According to DFT (PBEsol), an α-PbO2-type (TiO2)_8 cell with La occupying 1 and Ta occupying 1 of the Ti positions (relaxed to zero stress, lowest-energy configuration sampled) (remark: the same calculation in r2SCAN+rVV10 missed its lab check; the rutile cell is partly reconstructed; the α-PbO2-type cell is partly reconstructed; these methods wrongly put other TiO2 phases below rutile; the α-PbO2-type cell's phonons weren't tested) has an energy with the rutile phase taken as zero of -95.2 meV per formula unit.
At the r2SCAN+rVV10 level, brookite TiO2 with 2 Al for Ti and 2 Cl for O in 8 formula units (relaxed to zero stress, lowest-energy configuration sampled) (remark: this method missed its lab check; these methods wrongly put other TiO2 phases below rutile; the brookite cell's phonons weren't tested) shows an energy with the rutile phase taken as zero of -49.4 meV per formula unit.
According to HSE06 on r2SCAN+rVV10 geometries, an α-PbO2-type (TiO2)_16 cell with N occupying 1 and F occupying 1 of the O positions (relaxed to zero stress, lowest-energy configuration sampled) (remark: the same calculation in r2SCAN+rVV10 missed its lab check; these methods wrongly put other TiO2 phases below rutile; the α-PbO2-type cell's phonons weren't tested) has an energy with the rutile phase taken as zero of 0.0 meV per formula unit.
At the r2SCAN+rVV10 level, Mg-doped anatase TiO2 with 1 Mg substituting for Ti and 1 oxygen vacancy per 12 formula units (relaxed to zero stress, lowest-energy configuration sampled) (remark: this method missed its lab check; these methods wrongly put other TiO2 phases below rutile) shows an energy with the rutile phase taken as zero of -4.6 meV per formula unit.
At the HSE06 on r2SCAN+rVV10 geometries level, brookite TiO2 (stress-free) (remark: the same calculation in r2SCAN+rVV10 missed its lab check; these methods wrongly put other TiO2 phases below rutile; the brookite cell's phonons weren't tested) shows an energy with the rutile phase taken as zero of -40.8 meV per formula unit.
At the DFT-LDA level, α-PbO2-type TiO2 co-doped with 2 P on Ti sites and 2 N on O sites in 8 formula units (relaxed to zero stress, lowest-energy configuration sampled) (remark: the same calculation in r2SCAN+rVV10 missed its lab check; the rutile cell is partly reconstructed; the α-PbO2-type cell is probably only metastable; these methods wrongly put other TiO2 phases below rutile; the α-PbO2-type cell's phonons weren't tested) shows an energy with the rutile phase taken as zero of 27.2 meV per formula unit.
According to HSE06 on r2SCAN+rVV10 geometries, Sn-alloyed anatase TiO2 with 5 Sn on the Ti sublattice per 8 formula units (one quasi-random structure, cell and atomic positions fully optimized) (remark: the same calculation in r2SCAN+rVV10 missed its lab check; these methods wrongly put other TiO2 phases below rutile) has an energy with the rutile phase taken as zero of 68.3 meV per formula unit.
According to HSE06 on r2SCAN+rVV10 geometries, α-PbO2-type TiO2 with 4 Sc for Ti and 4 Ta for Ti in 8 formula units (lowest arrangement found, stress-free) (remark: the same calculation in r2SCAN+rVV10 missed its lab check; these methods wrongly put other TiO2 phases below rutile; the α-PbO2-type cell's phonons weren't tested) has an energy with the rutile phase taken as zero of -51.1 meV per formula unit.
At the r2SCAN+rVV10 level, α-PbO2-type SnO2 (fully optimized at 0 GPa) (remark: this method missed its lab check; the α-PbO2-type cell's phonons weren't tested) shows an energy with the rutile phase taken as zero of 40.8 meV per formula unit.
At the DFT-LDA level, La/Mo co-substituted anatase TiO2 with 2 La and 1 Mo on the Ti sublattice per 8 f.u. (relaxed to zero stress, lowest-energy configuration sampled) (remark: the same calculation in r2SCAN+rVV10 missed its lab check; the rutile cell is partly reconstructed; the anatase cell is probably only metastable; the anatase cell is partly reconstructed; these methods wrongly put other TiO2 phases below rutile) shows an energy with the rutile phase taken as zero of -144.8 meV per formula unit.
According to DFT-LDA, Y/Sb co-substituted anatase TiO2 with 1 Y and 1 Sb on the Ti sublattice per 8 f.u. (relaxed to zero stress, lowest-energy configuration sampled) (remark: the same calculation in r2SCAN+rVV10 missed its lab check; these methods wrongly put other TiO2 phases below rutile) has an energy with the rutile phase taken as zero of 7.5 meV per formula unit.
At the HSE06 on r2SCAN+rVV10 geometries level, Be/Ta co-substituted anatase TiO2 with 1 Be and 2 Ta on the Ti sublattice per 8 f.u. (relaxed to zero stress, lowest-energy configuration sampled) (remark: the same calculation in r2SCAN+rVV10 missed its lab check; the rutile cell is partly reconstructed; these methods wrongly put other TiO2 phases below rutile) shows an energy with the rutile phase taken as zero of -4.2 meV per formula unit.
At the HSE06 on r2SCAN+rVV10 geometries level, α-PbO2-type TiO2 with 2 B for Ti and 1 O vacancy in 12 formula units (lowest arrangement found, stress-free) (remark: the same calculation in r2SCAN+rVV10 missed its lab check; the rutile cell is partly reconstructed; the rutile cell can't hold a distortion that may lower it; these methods wrongly put other TiO2 phases below rutile; the α-PbO2-type cell's phonons weren't tested) shows an energy with the rutile phase taken as zero of 13.0 meV per formula unit.
According to DFT-LDA, an α-PbO2-type (TiO2)_8 cell with Al occupying 2 and Sb occupying 2 of the Ti positions (relaxed to zero stress, lowest-energy configuration sampled) (remark: the same calculation in r2SCAN+rVV10 missed its lab check; these methods wrongly put other TiO2 phases below rutile; the α-PbO2-type cell's phonons weren't tested) has an energy with the rutile phase taken as zero of 29.5 meV per formula unit.
According to r2SCAN+rVV10, an α-PbO2-type (TiO2)_8 cell with Ga occupying 1 and Ta occupying 1 of the Ti positions (relaxed to zero stress, lowest-energy configuration sampled) (remark: this method missed its lab check; these methods wrongly put other TiO2 phases below rutile; the α-PbO2-type cell's phonons weren't tested) has an energy with the rutile phase taken as zero of -31.5 meV per formula unit.
At the DFT (PBEsol) level, Zn/Ta co-substituted anatase TiO2 with 2 Zn and 4 Ta on the Ti sublattice per 12 f.u. (relaxed to zero stress, lowest-energy configuration sampled) (remark: the same calculation in r2SCAN+rVV10 missed its lab check; these methods wrongly put other TiO2 phases below rutile) shows an energy with the rutile phase taken as zero of -24.7 meV per formula unit.
According to r2SCAN+rVV10, brookite TiO2 with 2 B for Ti and 1 O vacancy in 16 formula units (lowest arrangement found, stress-free) (remark: this method missed its lab check; these methods wrongly put other TiO2 phases below rutile; the brookite cell's phonons weren't tested) has an energy with the rutile phase taken as zero of 2.5 meV per formula unit.
At the HSE06 on r2SCAN+rVV10 geometries level, anatase TiO2 with 4 Ge for Ti in 8 formula units (one quasi-random cell, stress-free) (remark: the same calculation in r2SCAN+rVV10 missed its lab check; these methods wrongly put other TiO2 phases below rutile) shows an energy with the rutile phase taken as zero of 28.6 meV per formula unit.
At the DFT (PBEsol) level, Y-doped anatase TiO2 with 2 Y substituting for Ti and 1 oxygen vacancy per 24 formula units (relaxed to zero stress, lowest-energy configuration sampled) (remark: the same calculation in r2SCAN+rVV10 missed its lab check; the rutile cell can't hold a distortion that may lower it; these methods wrongly put other TiO2 phases below rutile) shows an energy with the rutile phase taken as zero of -65.9 meV per formula unit.
According to DFT-LDA, α-PbO2-type TiO2 co-doped with 1 Ba on Ti sites and 2 F on O sites in 16 formula units (relaxed to zero stress, lowest-energy configuration sampled) (remark: the same calculation in r2SCAN+rVV10 missed its lab check; the rutile cell is partly reconstructed; the rutile cell can't hold a distortion that may lower it; the α-PbO2-type cell is partly reconstructed; these methods wrongly put other TiO2 phases below rutile; the α-PbO2-type cell's phonons weren't tested) has an energy with the rutile phase taken as zero of -63.1 meV per formula unit.
According to DFT-LDA, α-PbO2-structured TiO2 with 1 Sr replacing Ti and 1 vacant O site for every 8 formula units (relaxed to zero stress, lowest-energy configuration sampled) (remark: the same calculation in r2SCAN+rVV10 missed its lab check; the α-PbO2-type cell is probably only metastable; the α-PbO2-type cell is partly reconstructed; these methods wrongly put other TiO2 phases below rutile; the α-PbO2-type cell's phonons weren't tested) has an energy with the rutile phase taken as zero of -141.5 meV per formula unit.
At the HSE06 on r2SCAN+rVV10 geometries level, anatase TiO2 with beryllium replacing 1 of the titanium atoms and 1 beryllium interstitial in every 16 formula units (relaxed to zero stress, lowest-energy configuration sampled) (remark: the same calculation in r2SCAN+rVV10 missed its lab check; the rutile cell is partly reconstructed; the rutile cell can't hold a distortion that may lower it; these methods wrongly put other TiO2 phases below rutile) shows an energy with the rutile phase taken as zero of 3.5 meV per formula unit.
At the HSE06 on r2SCAN+rVV10 geometries level, an anatase TiO2 supercell of 8 formula units with 1 Ti replaced by Bi and 1 H added interstitially (relaxed to zero stress, lowest-energy configuration sampled) (remark: the same calculation in r2SCAN+rVV10 missed its lab check; these methods wrongly put other TiO2 phases below rutile) shows an energy with the rutile phase taken as zero of -75.0 meV per formula unit.
According to r2SCAN+rVV10, Hf-substituted brookite TiO2 (1 Hf replacing Ti per 16 formula units) (fully optimized at 0 GPa) (remark: this method missed its lab check; these methods wrongly put other TiO2 phases below rutile; the brookite cell's phonons weren't tested) has an energy with the rutile phase taken as zero of -16.7 meV per formula unit.
According to DFT (PBEsol), In-substituted anatase TiO2 with 4 In on the Ti sublattice and 2 vacancies on the O sublattice per 8 f.u. (relaxed to zero stress, lowest-energy configuration sampled) (remark: the same calculation in r2SCAN+rVV10 missed its lab check; the rutile cell is probably only metastable; the anatase cell is partly reconstructed; these methods wrongly put other TiO2 phases below rutile) has an energy with the rutile phase taken as zero of -279.2 meV per formula unit.
According to r2SCAN+rVV10, anatase TiO2 co-doped with 1 V on Ti and 1 N on O sites per 8 formula units (relaxed to zero stress, lowest-energy configuration sampled) (remark: this method missed its lab check; these methods wrongly put other TiO2 phases below rutile) has an energy with the rutile phase taken as zero of 3.9 meV per formula unit.
According to DFT-LDA, an α-PbO2-type TiO2 supercell (8 formula units) containing 1 C on the Ti sublattice (fully optimized at 0 GPa) (remark: the same calculation in r2SCAN+rVV10 missed its lab check; these methods wrongly put other TiO2 phases below rutile; the α-PbO2-type cell's phonons weren't tested) has an energy with the rutile phase taken as zero of 18.3 meV per formula unit.
According to HSE06 on r2SCAN+rVV10 geometries, anatase TiO2 with 1 Al for Ti and 1 Sb for Ti in 16 formula units (lowest arrangement found, stress-free) (remark: the same calculation in r2SCAN+rVV10 missed its lab check; these methods wrongly put other TiO2 phases below rutile) has an energy with the rutile phase taken as zero of -50.9 meV per formula unit.
According to DFT-LDA, α-PbO2-type TiO2 with 1 W for Ti and 2 N for O in 8 formula units (lowest arrangement found, stress-free) (remark: the same calculation in r2SCAN+rVV10 missed its lab check; these methods wrongly put other TiO2 phases below rutile; the α-PbO2-type cell's phonons weren't tested) has an energy with the rutile phase taken as zero of -27.6 meV per formula unit.
According to DFT (PBEsol), Zn/Ta co-substituted anatase TiO2 with 1 Zn and 2 Ta on the Ti sublattice per 8 f.u. (relaxed to zero stress, lowest-energy configuration sampled) (remark: the same calculation in r2SCAN+rVV10 missed its lab check; these methods wrongly put other TiO2 phases below rutile) has an energy with the rutile phase taken as zero of -30.8 meV per formula unit.
According to DFT-LDA, anatase TiO2 with 3 Ge for Ti in 8 formula units (one quasi-random cell, stress-free) (remark: the same calculation in r2SCAN+rVV10 missed its lab check; these methods wrongly put other TiO2 phases below rutile) has an energy with the rutile phase taken as zero of 50.1 meV per formula unit.
According to r2SCAN+rVV10, α-PbO2-type TiO2 with 2 N for O and 1 O vacancy in 8 formula units (relaxed to zero stress, lowest-energy configuration sampled) (remark: this method missed its lab check; the α-PbO2-type cell is partly reconstructed; these methods wrongly put other TiO2 phases below rutile; the α-PbO2-type cell's phonons weren't tested) has an energy with the rutile phase taken as zero of -22.7 meV per formula unit.